[r2SCAN] MnNi₃N [Pm-3m]: energy gain of the FM state over the most stable alternative spin configuration = 57 meV per magnetic atom
[the Bethe-Salpeter equation (on r2SCAN's bands)] thallous fluoride [Fm-3m]: Eb^BSE (lowest singlet exciton) = 0.238 eV, energy separation from S1 to the first bright excitonic state = 0.000 meV
[r2SCAN] LaRh₂Si₂N [I4/mmm]: atomic volume = 15.8 A^3/atom
[PBE] Li₂PbO₂ [P-3m1]: E_f = -1.41 eV atom⁻¹
[r2SCANh] LaScH₆ [R-3]: atomic volume = 9.8 A^3/atom
[r2SCAN+rVV10] LiGe2O3(OH)3 [Cm]: atomic volume = 8.2 A^3/atom
[r2SCAN, of the electrons alone, at long wavelengths] K₂Ta₂NiAs₄ [C222]: refractive index anisotropy (Δn) = 1.225, optical refractive index = 3.534
[r2SCAN] ThIrB [P2₁3]: D_calc = 13.58 g cm⁻³, decomposition energy (negative if stable) = 229 meV/atom, cohesive energy (E_coh) = 7.11 eV atom⁻¹, total density of states (TDOS) at EF = 0.58 per eV per atom